Simulation summary

GaAs (F-43m) with O on 1.56% of the As sites (3.4×10²⁰ cm⁻³), periodic array of neutral dopants, at the undoped r2SCAN lattice, no spin-orbit coupling / TASK on r2SCAN geometries (remark: not checked against measurements; the conduction band edge is ill-defined) / shift of the lowest split CBM level upon doping: -0.963 eV / spectral weight of the lowest level formed by splitting of the conduction band edge E_c: 24 % / E(2nd-lowest split CBM level, doped) − E_CBM(undoped): 0.147 eV / fraction of conduction-band-edge spectral weight in the second lowest of the split levels: 67 %
Pb-substituted SiGe (F-43m, 3.12% Pb occupancy on the Si site, 7.3×10²⁰ cm⁻³), ordered-alloy model without spin-orbit coupling, periodic arrangement of neutral dopant atoms, undoped bulk r2SCAN cell dimensions / LAK on r2SCAN geometries (remark: not checked against measurements) / shift of the lowest split CBM level upon doping: -0.009 eV / spectral weight of the lowest level formed by splitting of the conduction band edge E_c: 91 % / E(2nd-lowest split CBM level, doped) − E_CBM(undoped): 0.118 eV / fraction of conduction-band-edge spectral weight in the second lowest of the split levels: 7 %
InGaZnO4 in the R3m structure with 25% Nb occupancy of the In positions (dopant density 3.1×10²¹ cm⁻³), crystal with Ga and Zn in separate layers, periodic array of neutral dopants, at the undoped r2SCAN lattice, site symmetry 3m, no spin-orbit coupling / LAK on r2SCAN geometries (remark: not checked against measurements; another form is close in energy, and other methods may prefer it; its carriers are neither clearly free nor bound; the conduction band edge is ill-defined) / energy shift upon doping of the lowest majority-spin level of the split conduction band minimum: 0.133 eV / lowest majority-spin CBM sublevel spectral weight: 82 % / doping-induced conduction band edge shift ΔE_c for the second split level from the bottom (majority spin): 0.670 eV / spectral weight of the second-lowest level into which the conduction band edge splits (majority spin): 12 %
β-Ga2O3 (C2/m) with Sb on 4.17% of the Ga sites (1.6×10²¹ cm⁻³), periodic array of neutral dopants, site beside 6 O, at the undoped r2SCAN lattice, site symmetry m, no spin-orbit coupling / DFT-r2SCAN (remark: not checked against measurements; another form is close in energy, and other methods may prefer it; the conduction band edge is ill-defined) / shift of the lowest split CBM level upon doping: -1.044 eV / spectral weight of the lowest level formed by splitting of the conduction band edge E_c: 48 % / E(2nd-lowest split CBM level, doped) − E_CBM(undoped): 0.624 eV / fraction of conduction-band-edge spectral weight in the second lowest of the split levels: 51 %
InAs (F-43m) with C on 1.56% of the In sites (2.8×10²⁰ cm⁻³), periodic array of neutral dopants, at the undoped r2SCAN+rVV10 lattice, no spin-orbit coupling / TASK on r2SCAN geometries (remark: not checked against measurements; its carriers are neither clearly free nor bound; the conduction band edge is ill-defined) / shift of the lowest split CBM level upon doping: -0.398 eV / spectral weight of the lowest level formed by splitting of the conduction band edge E_c: 60 % / E(2nd-lowest split CBM level, doped) − E_CBM(undoped): 0.476 eV / fraction of conduction-band-edge spectral weight in the second lowest of the split levels: 37 %
Si (Fd-3m) doped with 0.781 at.% substitutional N (3.9×10²⁰ cm⁻³), neutral impurities periodically arranged on sites of 3m symmetry, undoped crystal's r2SCAN cell dimensions, no spin-orbit interaction / TASK on r2SCAN geometries (remark: not checked against measurements; another form is close in energy, and other methods may prefer it; the conduction band edge is ill-defined) / minority-spin energy shift of the lowest split CBM component (doped minus undoped): -0.113 eV / spectral weight of the lowest level of the split conduction band edge (minority spin): 48 % / dopant-induced shift ΔE of the second-lowest sublevel of the minority-spin conduction-band edge: 0.101 eV / minority-spin spectral weight carried by the second-lowest level arising from the splitting of the conduction band minimum (CBM): 29 % / shift on doping of the third-lowest level into which the conduction band edge splits (minority spin): 0.234 eV / spectral weight of the third-lowest level into which the conduction band edge splits (minority spin): 20 %
3C-SiC (F-43m) with Te on 1.56% of the C sites (7.6×10²⁰ cm⁻³), periodic array of neutral dopants, at the undoped r2SCAN lattice, no spin-orbit coupling / DFT-r2SCAN (remark: not checked against measurements) / shift of the lowest split CBM level upon doping: -0.463 eV / spectral weight of the lowest level formed by splitting of the conduction band edge E_c: 31 % / E(2nd-lowest split CBM level, doped) − E_CBM(undoped): 0.019 eV / fraction of conduction-band-edge spectral weight in the second lowest of the split levels: 66 %
C-substituted InP (F-43m, 3.7% C occupancy on the In site, 7.3×10²⁰ cm⁻³), periodic array of neutral dopants, at the undoped r2SCAN+rVV10 lattice, site symmetry 3m, no spin-orbit coupling / DFT-r2SCAN (remark: not checked against measurements; another form is close in energy, and other methods may prefer it; the conduction band edge is ill-defined) / minority-spin energy shift of the lowest split CBM component (doped minus undoped): -0.393 eV / spectral weight of the lowest level of the split conduction band edge (minority spin): 40 % / dopant-induced shift ΔE of the second-lowest sublevel of the minority-spin conduction-band edge: 0.074 eV / minority-spin spectral weight carried by the second-lowest level arising from the splitting of the conduction band minimum (CBM): 20 % / shift on doping of the third-lowest level into which the conduction band edge splits (minority spin): 0.430 eV / spectral weight of the third-lowest level into which the conduction band edge splits (minority spin): 32 %